Si–O bond cleavage in Si(OH)2F-OSiH3 (a cluster model of SiO2) by HF in aqueous solution, A-type (associative) path, +1 explicit H2O, 1 M etchant by LC-ωPBE-D3(BJ)/SMD//B3LYP-D4 (remark: this method missed its lab check) => free energy of the pre-reaction complex with respect to the isolated reactants at 25 °C 22.5 kJ/mol, free energy of TS1 with respect to the isolated reactants at 25 °C (Si–F formation with 2 H transfers) 59.6 kJ/mol, Gibbs free energy of the first intermediate (adduct) relative to the separated reactants at 25 °C 20.8 kJ/mol, G_rel of the 2nd TS (2 H transfers, T = 25 °C, zero at isolated reactants) 60.1 kJ/mol, G_rel of intermediate 2 (adduct, 25 °C, reference: reactants at infinite separation) 37.3 kJ/mol, Gibbs free energy of the product complex relative to the separated reactants at 25 °C 16.2 kJ/mol
the aqueous cleavage of the Si-O bond of SiF3-OSiH3 (a cluster model of SiO2) by H3PO4, no further explicit waters, etchant at 1 mol/L, associative path by ωB97M-V/C-PCM//B3LYP-D4 (remark: this method missed its lab check) => free energy of the pre-reaction complex with respect to the isolated reactants at 25 °C 25.3 kJ/mol, first transition-state free energy referenced to the reactants at infinite separation (silicon–oxygen bond formation, 25 °C) 30.0 kJ/mol, Gibbs free energy of the first intermediate (adduct) relative to the separated reactants at 25 °C 21.3 kJ/mol, G_rel of intermediate 2 (adduct, 25 °C, reference: reactants at infinite separation) 46.2 kJ/mol, G_rel of the 3rd TS (Si-O bond-breaking step, T = 25 °C, zero at isolated reactants) 55.9 kJ/mol, Gibbs free energy of the product complex relative to the separated reactants at 25 °C 43.9 kJ/mol